With rev-vdW-DF2, we obtain for the reaction SiH3CH3* → CH3* + SiH3* on Si-terminated hexagonal MoSi2(10-11) a C-Si distance in the transition state (breaking bond) of 2.15 Å, a magnitude of the transition state's imaginary frequency (rigid slab) of 359 cm-1, a net Bader charge on the adsorbate in the transition state of -0.12 e and a zero-point correction to the forward barrier of -0.05 eV.